Relaxed structures from a DFT study of the aqueous cleavage of the Si-C bond of SiF3-CH2Cl (a cluster model of a low-k film, as made or after a plasma) by HF; 3 further explicit waters

They can include metastable forms and fragments. Learned potentials proposed many of the starting structures.

The reactants' complex (1 C, 1 Cl, 4 F, 9 H, 3 O and 1 Si atoms, singlet), relaxed in B3LYP-D4 in a continuum of water:
19
pbc="F F F"
F -1.949 -3.244 -1.053
Si -1.121 -1.884 -1.126
F 0.053 -2.15 -2.164
F -2.115 -0.818 -1.759
C -0.494 -1.414 0.541
Cl -1.886 -1.136 1.666
F 0.394 0.846 -1.804
O -0.841 2.183 -0.227
O 0.847 1.815 1.813
O 2.506 0.548 0.001
H 0.101 -0.494 0.51
H 0.124 -2.22 0.96
H -0.169 1.418 -1.159
H -1.721 1.815 -0.051
H -0.315 2.068 0.616
H 0.548 1.205 2.505
H 1.503 1.303 1.279
H 2.682 -0.389 0.18
H 1.854 0.546 -0.728

The products' complex (1 C, 1 Cl, 4 F, 9 H, 3 O and 1 Si atoms, singlet), relaxed in B3LYP-D4 in a continuum of water:
19
pbc="F F F"
F -0.896 -0.928 -3.38
Si 0.086 -0.739 -2.093
F 1.419 -0.584 -3.112
F 0.722 -2.094 -1.447
C 1.544 -0.832 1.658
Cl 1.649 0.645 2.705
F -1.253 -0.891 -1.062
O -2.547 0.447 0.927
O 0.377 0.78 -1.441
O -0.54 1.916 0.633
H 2.118 -0.635 0.747
H 1.97 -1.667 2.225
H -2.579 -0.027 1.775
H -2.25 -0.213 0.265
H 0.486 -1.004 1.431
H -0.154 1.476 -0.222
H 1.141 1.248 -1.815
H 0.109 1.746 1.35
H -1.402 1.354 0.855

An intermediate (1 C, 1 Cl, 4 F, 9 H, 3 O and 1 Si atoms, singlet), relaxed in B3LYP-D4 in a continuum of water:
19
pbc="F F F"
F -1.922 0.28 2.928
Si -1.597 -0.001 1.352
F 0.086 -0.089 1.777
F -3.249 -0.065 1.005
C -1.318 1.406 0.123
Cl -0.184 2.718 0.678
F -1.459 -1.56 0.824
O 0.414 -2.413 -1.141
O 1.893 -0.687 0.01
O 2.135 1.438 -1.398
H -0.888 1 -0.805
H -2.256 1.913 -0.13
H 0.724 -3.331 -1.071
H 1.772 1.344 -2.294
H -0.357 -2.352 -0.545
H 1.279 -0.426 0.754
H 1.997 0.143 -0.592
H 1.373 -1.411 -0.513
H 1.559 2.092 -0.961

An intermediate (1 C, 1 Cl, 4 F, 9 H, 3 O and 1 Si atoms, singlet), relaxed in B3LYP-D4 in a continuum of water:
19
pbc="F F F"
F 0.773 1.559 2.102
Si 0.438 0.158 1.231
F 0.535 -0.777 2.63
F 0.774 0.98 -0.23
C -1.469 0.326 1.221
Cl -2.108 1.94 0.645
F 0.426 -1.331 0.312
O -0.485 0.76 -2.58
O -0.738 -1.601 -1.934
O 2.452 -0.127 1.203
H -1.873 0.207 2.235
H -1.953 -0.418 0.576
H -1.331 1.236 -2.627
H -0.052 1.054 -1.745
H 2.941 0.574 0.739
H -0.675 -0.581 -2.302
H -0.233 -2.186 -2.527
H 2.846 -0.189 2.09
H -0.268 -1.583 -1.04
